First-principles data

According to DFT-r2SCAN, cubic CdCu$_7$ (space group Fm$\bar{3}$m, #225) has a ΔE$_f$ of 0.1 eV atom⁻¹.

At the r2SCAN+D3(BJ) level, monoclinic Se$_2$I (space group C2/m, #12) shows a ΔE$_f$ of -0.1 eV atom⁻¹.

According to TM, tetragonal ordered Hf$_{0.25}$Zr$_{0.25}$Ti$_{0.5}$O$_2$ (space group P422, #89) (remark: doubtful: it includes the strain energy of another functional's geometry) has a ΔE$_f$ of -3.3 eV atom⁻¹.

At the DFT-r2SCAN level, monoclinic TiPbBaSe$_4$ (space group P2$_1$/m, #11) shows a ΔE$_f$ of -1.4 eV atom⁻¹.

At the DFT-r2SCAN level, Ag8Al2P (space group C2/m) shows a ΔE$_f$ of 0.0 eV atom⁻¹.

At the DFT-PBEsol level, tetragonal NiMnSc$_2$ (space group P4/mmm, #123) shows a ΔE$_f$ of -0.2 eV atom⁻¹.

At the PET-MAD-S 1.6 (machine-learned potential) level, monoclinic HgIn$_4$Te$_3$ (space group P2/c, #13) shows a ΔE$_f$ of -0.3 eV atom⁻¹.

At the DFT-r2SCAN level, HfGeSi2O8 (space group Pm) shows a ΔE$_f$ of -2.8 eV atom⁻¹.

At the LAK level, orthorhombic Pt$_4$ScMgGe$_2$ (space group Amm2, #38) (remark: doubtful: it includes the strain energy of another functional's geometry) shows a ΔE$_f$ of -0.8 eV atom⁻¹.

At the MACE-MPA-0 (machine-learned potential) level, orthorhombic lithium ruthenate (space group Immm, #71) shows a ΔE$_f$ of -1.6 eV atom⁻¹.

At the MACE-MPA-0 (machine-learned potential) level, Mg2Zn5O7 (space group Imm2) (Imm2 order with 29% unlike pairs) shows a ΔE$_f$ of -1.9 eV atom⁻¹.

At the PET-OMat-S (machine-learned potential) level, orthorhombic Ga$_2$AgAu (space group Cmcm, #63) shows a ΔE$_f$ of -0.1 eV atom⁻¹.

At the DFT (LDA) level, trigonal Pb$_6$SSe$_4$Te (space group P3m1, #156) (remark: doubtful: it includes the strain energy of another functional's geometry) shows a ΔE$_f$ of -0.5 eV atom⁻¹.

At the DFT-PBEsol level, tetragonal zinc metaborate (space group I4/m, #87) shows a ΔE$_f$ of -2.1 eV atom⁻¹.

At the PET-OMAD-S (machine-learned potential) level, trigonal ordered SnTaS$_{0.5}$Se$_{3.5}$ (space group P3m1, #156) (remark: doubtful: it includes the strain energy of another functional's geometry) shows a ΔE$_f$ of -0.6 eV atom⁻¹.

At the PET-OMat-S (machine-learned potential) level, rhombohedral GaCuSr$_2$ (space group R3m, #160) shows a ΔE$_f$ of -0.3 eV atom⁻¹.

According to r2SCAN+rVV10, monoclinic Ca$_3$Sr$_2$BaO$_6$ (space group C2, #5) has a ΔE$_f$ of -2.9 eV atom⁻¹.

According to MACE-MPA-0 (machine-learned potential), tetragonal RuPdEuGe$_2$ (space group I$\bar{4}$m2, #119) has a ΔE$_f$ of -0.7 eV atom⁻¹.

At the DFT (LDA) level, MgIrLi2 (space group I4/mmm) shows a ΔE$_f$ of -0.1 eV atom⁻¹.

At the rSCAN level, tetragonal Ga$_2$HgMnSr (space group P4/mmm, #123) (remark: doubtful: it includes the strain energy of another functional's geometry) shows a ΔE$_f$ of -0.2 eV atom⁻¹.

According to DFT-r2SCAN, trigonal RuCrMo$_2$N$_4$ (space group P$\bar{3}$m1, #164) (P-3m1 order with 9% unlike pairs) has a ΔE$_f$ of -0.1 eV atom⁻¹.

According to DFT-r2SCAN, hexagonal Zn$_3$Ni$_2$Y$_3$ (space group P$\bar{6}$2m, #189) has a ΔE$_f$ of -0.4 eV atom⁻¹.

According to MACE-MPA-0 (machine-learned potential), cubic ZnFeMnW (space group F$\bar{4}$3m, #216) has a ΔE$_f$ of 0.1 eV atom⁻¹.

According to PET-OMAD-S (machine-learned potential), Hg4Mg3Se2Te5 (space group R3m) has a ΔE$_f$ of -0.5 eV atom⁻¹.

At the r2SCAN+rVV10 level, Sc4PtAg2Ga (space group R-3m) shows a ΔE$_f$ of -0.7 eV atom⁻¹.

According to DFT-PBEsol, Pb4ZnSe3Te2 (space group R-3m) has a ΔE$_f$ of -0.4 eV atom⁻¹.

According to rSCAN, orthorhombic chromium diarsenide (space group Cmc2$_1$, #36) (remark: doubtful: it includes the strain energy of another functional's geometry) has a ΔE$_f$ of 0.0 eV atom⁻¹.

According to MACE-MPA-0 (machine-learned potential), orthorhombic Pd$_8$TaZr (space group Cmmm, #65) has a ΔE$_f$ of -0.3 eV atom⁻¹.

At the SevenNet-l3i5 (machine-learned potential) level, CrBiSe2 (space group R-3m) shows a ΔE$_f$ of -0.4 eV atom⁻¹.

According to PET-MAD-S 1.6 (machine-learned potential), monoclinic ordered In$_{0.75}$Al$_{0.25}$Sb (space group C2/m, #12) (C2/m order with 46% unlike pairs) has a ΔE$_f$ of 0.0 eV atom⁻¹.

At the DFT-r2SCAN level, brannerite-type zinc metavanadate shows a ΔE$_f$ of -2.4 eV atom⁻¹.

At the DFT-HSE06 level, orthorhombic SnCdCs$_2$TeSe$_3$ (space group Cmc2$_1$, #36) shows a ΔE$_f$ of -0.9 eV atom⁻¹.